First-principles data

TaW6Mo (P4/mmm) was studied in EAM (force field), where its lowest ω$_{opt}$(Γ) (< 0 if imaginary) equals 124.7 cm^-1.

Within rev-vdW-DF2, SiNH6F (R3m) (at 0.5 GPa) is found to have a strong optical absorption onset E$_{onset}$ at 10 μm⁻¹ of 6.439 eV, a reflectance at 589 nm of 5.600 %, a n(589 nm) of 1.620, a 589 nm extinction coefficient of 0.000, a n(193 nm) of 2.120 and a 193 nm extinction coefficient of 0.144.

Within optB88-vdW, triclinic C$_{11}$H$_{20}$N$_{2}$O$_{3}$ (P1) (under 2 GPa) (remark: doubtful) is found to have a hole effective mass (harmonic mean over directions) of 4.493 m0.

Within r²SCAN, tetragonal BiYBa (I4/mmm) is found to have a N(E) within ~0.2 eV of E$_{F}$ of 1.314 states/eV per atom.

Within HSE06, cubic Co$_{2}$ZrEr (Fm-3m) (remark: doubtful: it includes the strain energy of another functional's geometry) is found to have an energy difference ΔE with respect to the P4/mmm phase of 49.85 meV atom⁻¹.

Within HSE06, monoclinic Li$_{2}$Se$_{2}$SbPS$_{2}$ (Pm) (at the lattice parameters of Li$_{2}$Se$_{2}$AsPS$_{2}$) is found to have a calculated energy band gap of 0.00 eV.

Within r²SCAN, trigonal Fe$_{2}$Ti$_{3}$Zr$_{6}$Hf$_{3}$Se$_{4}$ (P31m) (under 1.5 GPa) is found to have a unit cell dimension a of 7.394 Å, a lattice parameter c of 6.896 Å, a crystallographic density D$_{x}$ of 8.412 g/cm³, an average nearest-neighbor distance of 2.663 Å, a min. Ti–1NN distance of 2.784 Å and a maximum first-shell bond length around titanium of 3.474 Å.

Within HSE06, KNaLiCu3P2 (R3m) is found to have a calculated energy band gap of 1.22 eV.

rhombohedral CuSbS$_{2}$ (R3m) was studied in mBJ, where its hole effective mass (harmonic mean over directions) equals 0.347 m0.

rhombohedral Ga$_{2}$In$_{2}$AsSb$_{3}$ (R-3m) ([0001] axis strained uniaxially by -2.25%) was studied in HSE06, where its calculated energy band gap equals 0.00 eV.

Within PET-OMat-S (machine-learned potential), Ca6AlSnO2 (Fm-3m) is found to have a lowest ω$_{opt}$(Γ) (< 0 if imaginary) of 64.74 cm^-1.

Within PET-OMAD-S (machine-learned potential), CsNaBr2 (P4/nmm) (+1.5% biaxial strain in the (001) plane, other dimensions held) is found to have a ΔE vs. the undeformed cell of 1.723 meV atom⁻¹ and a direction-averaged in-plane stress σ$_{ip}$ (positive for tension) of 0.475 GPa.

Within r²SCAN, rhombohedral MgCa$_{3}$C$_{4}$N$_{8}$ (R-3m) is found to have a hole effective mass (harmonic mean over directions) of 0.921 m0, a Hill shear modulus of 21.89 GPa, a Hill-averaged Young's modulus of 60.23 GPa, a second-order elastic constant C$_{11}$ of 114.6 GPa and a second-order elastic constant C$_{12}$ of 39.67 GPa.

tetragonal FeRb$_{2}$F$_{5}$ (P4/mmm) was studied in TASK, where its magnetic moment equals 0.00 μB per atom.

Pb4Ge7C5 (Pm) (at 10 GPa) was studied in r²SCAN, where its unit cell dimension a equals 5.308 Å, its b lattice parameter equals 3.109 Å, its lattice parameter c equals 16.71 Å, its crystallographic density D$_{x}$ equals 8.416 g/cm³, its average nearest-neighbor distance equals 2.038 Å and its min. C–1NN distance equals 1.422 Å.

hexagonal Xe (P6$_{3}$/mmc) (under 1.5 GPa) was studied in r2SCAN+D3(BJ), where its Hill shear modulus equals 5.52 GPa, its Hill-averaged Young's modulus equals 14.30 GPa, its second-order elastic constant C$_{11}$ equals 19.64 GPa, its second-order elastic constant C$_{12}$ equals 9.06 GPa and its second-order elastic constant C$_{13}$ equals 6.21 GPa.